First-principles data

When V_Si near the interface of 4H-SiC with SiO2 on both polar c-plane faces (within the 4H-SiC layer, 3.8 Å from its C-polar (000-1) face adjoining SiO2 at interface 2, site bonded to 4 C) is calculated with TASK (remark: one site in one model; the same calculation in HSE06 missed its lab check), the position of the -1/-2 charge transition level relative to the valence-band maximum of 4H-SiC is 2.01 eV and the position of the -2/-3 charge transition level relative to the valence-band maximum of 4H-SiC is 2.58 eV.